At the r²SCAN level, a (001) slab of CaFePH (space group P4/nmm) shows an E_surf of 1.2 J m-2.

According to r²SCAN, MnBe8Si7As12P4 (space group P1) has a theoretical density of 3.79 g/cc, an energy above the lowest-energy combination of other phases of 44 meV atom⁻¹, an E_coh per atom of 3.86 eV/atom and a DOS at EF of 0.10 per eV per atom.